r²SCAN molecular dynamics predicts that the recoil ejection of HfF from the surface of a-HfO<sub>2</sub> carrying 6.7 OH nm⁻², 5.0 nm⁻² of which were then replaced by F (kick along the outward normal to the entire HfF group with the ligands it shares with neighbours, 5 Hf–O and 1 F–Hf surface bonds, Hf 4.36 Å beneath the top atom, cell area 1.19 nm², 0 K) (remark: not checked against measurements; a learned potential made the glass) has an outward kinetic energy left to the HfF2O once it has escaped (estimated after a recoil of 28.18 eV) of 2.02 eV.